Simulation summary

IrNiGe2Si2 (space group R-3m), neutral V_Ir center, supercell of 24 atoms
functional: DFT-r2SCAN
average outward breathing displacement of the defect's nearest neighbours: -0.076 Å
largest host-atom relaxation distance: 0.364 Å

Ta2NiPd3Au2 (space group C222)
functional: DFT (LDA)
remark: doubtful: it includes the strain energy of another functional's geometry
ΔHf: -0.31 eV per atom

LiH3NI (space group P2_1), neutral Ar_i center, 48-atom cell, chemical potentials of the pure elements
functional: r2SCAN+rVV10
formation energy: 0.81 eV

NaTlCdTe2 (space group C2/m), neutral V_Tl center, 30-atom cell, chemical potentials of the pure elements
functional: rev-vdW-DF2
remark: doubtful: it includes the strain energy of another functional's geometry
formation energy: 1.29 eV

chromium disulfide (CrS2) (space group Pa-3), Cl_S center, x_Cl = 12.5%
functional: DFT-r2SCAN
density of electronic states g(E) within roughly 0.4 eV on either side of the Fermi level: 0.182 states/eV per atom
net magnetic moment of the simulation cell (spin only): 9.043 Bohr magnetons
largest on-site spin moment: 2.924 Bohr magnetons

Ta4WCr (space group P4/mmm), (110) surface plane, 4.5 Å thick film
functional: DFT-PBEsol
surface energy per unit area: 2.87 J/m^2

TiVO4 (space group Pmma), (110) surface plane, 6.6 Å thick film
functional: DFT-r2SCAN
total magnetic moment per atom: 0.17 μ_B/atom

ZrCoBC, (100)-oriented film, roughly 10 angstroms thick, using the ordered phase's crystallographic axes
functional: DFT-r2SCAN
work function φ: 4.40 eV

PdGeS3 (space group C2/m), Bi_Ge center, 1-in-6 replacement
functional: rVV10
theoretical max. energy gap near EF: 0.401 eV
theoretical HOMO-LUMO energy gap ΔEHL: 0.102 eV

Ruddlesden-Popper Sr3Fe2O6
functional: DFT-r2SCAN
remark: not the ground state
total magnetic moment per atom: 0.86 μ_B/atom

NiAs-type cobalt monoantimonide, (11-20) surface plane, 5.7 Å thick film
functional: HISS
remark: doubtful
work function φ: 4.87 eV

Rh3In (space group Pmmn), (100) surface plane, 4.5 Å thick film
functional: DFT (LDA)
work function φ: 5.09 eV